Crystal	Symmetry	System	Method	Remark	LTC at room temperature with a 20 nm boundary MFP [W/m·K]	LTC at room temperature with a 100 nm boundary MFP [W/m·K]	LTC at room temperature with a 1000 nm boundary MFP [W/m·K]
4H-silicon carbide	P6₃mc, no. 186	substitutional tantalum impurity at the carbon site (Ta_C), 4H polytype, C k site, charge state +3, off-site Ta resembling an interstitial-vacancy pair, free-carrier scattering neglected, defect concentration 1×10²⁰ cm⁻³, directionally averaged	HSE06 (partly with r2SCAN force constants) + T-matrix and Boltzmann transport	the same calculation in r2SCAN missed its lab check on dopants that give free carriers; the defect's scattering is probably a little low; from a small supercell, whose images affect the defect strongly	19.4	32.3	45.2